Simulation summary

Crystal, Case, Functional, "Shortest Cr–Se separation, defect charge +2 [Å]", "Shortest Cr–Se separation, defect charge +1 [Å]"
gamma-InSe, Cr interstitial, r2SCAN+rVV10, 2.66, 2.71